DFT results

When a neutral Zn-on-Cd antisite (ZnCd) (site 1 of 3) in Cd3HgZnS5 (space group P1) (relative to the pure elements, supercell of 30 atoms) is calculated with PBEsol, the defect formation energy is -0.27 eV.
We ran vdW-DF-cx on TaW4N5 (space group P-6m2) and found that its density of states within about 0.4 eV of the Fermi level is 0.445 states/eV per atom.